| compound | symmetry | case | theory | remark | result |
|---|---|---|---|---|---|
| SrNi$_4$In$_2$ | I4/mcm | (101) slab, thickness t = 8.3 Å | DFT (r2SCAN) | - | work function Φ 3.5 eV |
| Ir$_3$PtGe$_4$ | Pm | substitutional Cu impurity at the Ir site (site 1 of 3), on 1 of 12 sublattice sites | GAM | - | DOS within ~0.4 eV of E$_F$ 0.257 states/eV per atom |
| SrIrCoSi$_2$ | I-4m2 | (100) slab, thickness t = 6.0 Å | PBEsol+DMFT | - | calculated E$_g$ 0.0 eV |
| LaRh2P2 | P4/nmm | - | DFT (PBEsol) | - | volume per atom 16 Å³/atom |
| LiTiNO | Pmmn | - | DFT (PBEsol) | - | cell length a 2.947 Å; lattice constant b 4.047 Å; length of lattice vector c 6.010 Å |
| NaNiSO$_4$F | C2/c | substitutional Ca impurity at the Na site, on 1 of 4 sublattice sites | DFT (r2SCAN) | not the ground state | net spin magnetic moment per cell 7 Bohr magnetons; largest local spin magnetic moment μ$_{spin}$ 1.546 Bohr magnetons |
| CaCO$_3$ | P-1 | (001) slab, thickness t = 18.7 Å | DFT (LDA) | - | ionisation energy 6.0 eV |
| MgRhCo$_2$C | Pmmm | substitutional Al impurity at the Mg site, on 1 of 6 sublattice sites | hybrid DFT (HSE06) | doubtful: it includes the strain energy of another functional's geometry | substitution energy -0.5 eV |
| MnCr$_2$TeO$_8$ | Cmmm | (010) slab, thickness t = 9.6 Å | hybrid DFT (HSE06) | not the ground state; doubtful | electron affinity (EA) 6.9 eV |
| RhCo2Pt | I-4m2 | (100) surface, 7.4 Å film | DFT (r2SCAN) | - | net spin moment 1.4 μB/atom |
| Cr2B | I4/mcm | C substituting for B, 1 in 8 | DFT (r2SCAN) | - | substitution energy 1.1 eV |
| MgLaPd$_2$Al | P4/nmm | - | r2SCAN+rVV10 | - | volume per atom 20 Å³/atom |
| Sn$_3$Ge$_8$Si | Cm | neutral vacant Ge site (site 8 of 8), supercell size: 36 atoms | DFT (LDA) | - | calculated electronic gap between occupied and empty levels 0.000 eV |
| SrCu$_2$O$_2$ | I4$_1$/amd | substitutional P impurity at the O site, on 1 of 20 sublattice sites | DFT (PBEsol) | - | substitution energy 3.7 eV |
| ZrTiGeSi3 | C2221 | neutral Zr-on-Ge antisite, 36-atom cell, from the pure elements | DFT (PBEsol) | - | ΔE$_f$ 1.1 eV |
| PdPtIn2 | P4/mmm | - | SevenNet-l3i5 (machine-learned potential) | - | excess enthalpy over a mechanical mixture of Pm-3m PdIn and Pm-3m PtIn 3.308 meV/atom |
| Ba2SrAg12 | Fmmm | - | DFT (PBEsol) | - | mass per unit volume 7.869 g/cm3; ⟨d$_{NN}$⟩ 2.844 Å; cell length a 6.326 Å; lattice constant b 11.68 Å; length of lattice vector c 18.93 Å; Sr–neighbour distance averaged over the 16 closest atoms 3.534 Å |
| Fe$_3$ZnSb$_8$ | P2/m | substitutional Sn impurity at the Sb site (site 2 of 4), on 1 of 16 sublattice sites | DFT (PBEsol) | - | substitution energy 0.3 eV |
| Al$_{16}$P$_{10}$SiAs$_5$ | P1 | middle dopant pair | PET-OMat-S+D3(BJ) (machine-learned potential) | - | energy change ΔE on forming the pair from isolated defects 0.259 eV |
| Cs$_3$RbCu$_2$P$_2$ | Pm | - | DD-r2SCANH | - | calculated largest energy gap near the Fermi level 1.889 eV; calculated electronic gap between occupied and empty levels 1.889 eV |
| WB$_2$ | R-3m | (10-11) slab, thickness t = 12.3 Å | hybrid DFT (HSE06) | - | work function Φ 4.6 eV |
| GaAl$_2$N$_2$P | P3m1 | - | r2SCAN+D3(BJ) | - | DOS within ~0.2 eV of E$_F$ 0.061 states/eV per atom |
| MgCuP | P63/mmc | - | hybrid DFT (HSE06) | - | bulk modulus B 88 GPa |
| AuGaSe$_2$ | Cc | neutral vacant Au site, 32-atom supercell, referenced to the pure elements | hybrid DFT (HSE06) | doubtful: it includes the strain energy of another functional's geometry | ΔE$_f$ 1.0 eV |
| V$_5$Au | Cmmm | (100) slab, thickness t = 4.4 Å | DFT (r2SCAN) | - | DOS within ~0.2 eV of E$_F$ 1.246 states/eV per atom |
| RhAl$_2$ | Fm-3m | - | DFT (r2SCAN) | - | volume per atom 16 Å³/atom |
| VSn$_3$SSe$_7$ | Pm | two-dimensional crystal, 1-layer-thick film | rVV10 | - | ΔE$_f$ -0.3 eV/atom |
| 2H-SiC | - | - | DFT (PBEsol) | - | median optical transition energy 7.090 eV |
| Pt$_5$Pd$_4$ | Immm | - | MS-PBEl | - | DOS within ~0.2 eV of E$_F$ 1.876 states/eV per atom |
| TiRhSi | Pnma | - | r2SCAN+SOC | - | calculated E$_g$ 0.0 eV |
| Li$_2$MgZnN$_2$ | R3m | - | DFT (PBEsol) | - | bulk modulus B 112 GPa |
| Y$_2$Pd$_3$RhGe$_4$ | C222 | - | DFT (r2SCAN) | - | cell length a 5.781 Å; lattice constant b 5.782 Å; length of lattice vector c 10.78 Å |